First-principles data

## dissociation of adsorbed HCOOH into adsorbed CHOH and O on N(CH3)2-precovered Mo(110) (4.5 N(CH3)2 per nm²), 1.12 nm² cell
rev-vdW-DF2 results
remark: the layer rearranges into a higher form than its reference, and a lower one may exist
O-C distance in the transition state (breaking bond): 1.76 Å
magnitude of the transition state's imaginary frequency (rigid slab): 272 cm-1
net Bader charge on the adsorbate in the transition state: -1.08 e
zero-point correction to the forward barrier: -0.03 eV